Calculations on Mn2Ni2BiAs in I-42d with r2SCAN meta-GGA yield a magnetization M of 1.36 μB per atom.
With vdW-DF3-opt2, we obtain for monoclinic LaCO in No. 12 a magnetization M of 0.00 μB per atom.
With r2SCAN+rVV10, we obtain for orthorhombic Pb2In2Ca in No. 65 a magnetization M of 0.00 μB per atom.
Calculations on K2Cr2HAsO10 in P31 with r2SCAN+rVV10 yield a magnetization M of 0.00 μB per atom.
Calculations on tetragonal RbClF2 in No. 140 with r2SCAN+rVV10 yield a magnetization M of 0.00 μB per atom.
With r2SCAN meta-GGA, we obtain for orthorhombic Al2FeB2 in No. 69 a magnetization M of 0.00 μB per atom.
With r2SCAN+rVV10, we obtain for orthorhombic In2CuBr3 in No. 63 a magnetization M of 0.00 μB per atom.
With r2SCAN meta-GGA, we obtain for Ba4CuO5 in Cmcm a magnetization M of 0.00 μB per atom.
With HSE06 hybrid DFT, we obtain for BC2N in R3m a magnetization M of 0.00 μB per atom.
With r2SCAN+U, we obtain for tetragonal FeMnMgF6 in No. 113 a magnetization M of 0.00 μB per atom.
Calculations on TiTaSb in I4/mmm with DFT (PBE) yield a magnetization M of 0.00 μB per atom.
With r2SCAN+U+rVV10, we obtain for monoclinic VCl2·2H2O in No. 12 a magnetization M of 0.00 μB per atom.
Calculations on trigonal Pt2EuNa2 in No. 164 with DFT (PBE) yield a magnetization M of 1.36 μB per atom.
Calculations on rhombohedral AlFr3Cl6 in No. 167 with r2SCAN+rVV10 yield a magnetization M of 0.00 μB per atom.
With r2SCAN meta-GGA, we obtain for orthorhombic PdFeCsF6 in No. 74 a magnetization M of 0.33 μB per atom.
Calculations on triclinic silver hexaselenohypodiphosphate (Ag2PSe3) in No. 2 with r2SCAN+D4 yield a magnetization M of 0.00 μB per atom.
Calculations on hexagonal Hg2Gd in No. 191 with r2SCAN+rVV10 (remark: the magnetic order is undecided) yield a magnetization M of 2.52 μB per atom.
With DFT (PBE), we obtain for tetragonal Os5VZr4 in No. 83 a magnetization M of 0.00 μB per atom.
Calculations on hexagonal gadolinium monotelluride (GdTe) in No. 187 with r2SCAN meta-GGA yield a magnetization M of 3.98 μB per atom.
With DFT (PBEsol), we obtain for K3W4O12 in P4/mmm a magnetization M of 0.00 μB per atom.
With DFT (PBE), we obtain for tetragonal Li3FeO6 in No. 116 a magnetization M of 0.00 μB per atom.
With r2SCAN meta-GGA, we obtain for rhombohedral ScDy3S6 in No. 146 (remark: 4f moments left out) a magnetization M of 0.00 μB per atom.
Calculations on hexagonal Co3H in No. 194 with r2SCAN meta-GGA yield a magnetization M of 1.26 μB per atom.
With r2SCAN+D4, we obtain for monoclinic PClF2 in No. 14 a magnetization M of 0.00 μB per atom.
With r2SCAN meta-GGA, we obtain for cubic Be3MgO4 in No. 215 a magnetization M of 0.00 μB per atom.
Calculations on cubic thallium monoiodide (TlI) in No. 225 with HSEsol yield a magnetization M of 0.00 μB per atom.
Calculations on orthorhombic Ni2Lu4C5 in No. 25 with r2SCAN meta-GGA yield a magnetization M of 0.00 μB per atom.
With r2SCAN+D3, we obtain for ikaite (CaCO3·6H2O) a magnetization M of 0.00 μB per atom.
With r2SCAN+U+rVV10, we obtain for FeBrCl2 in C2/m a magnetization M of 0.00 μB per atom.
With r2SCAN+rVV10, we obtain for orthorhombic CuAc2CsS4 in No. 63 a magnetization M of 0.00 μB per atom.
Calculations on orthorhombic LuCN2F in No. 47 with HSE06 hybrid DFT yield a magnetization M of 0.00 μB per atom.
With r2SCAN+U, we obtain for monoclinic MnCu2P2O7 in No. 15 a magnetization M of 0.00 μB per atom.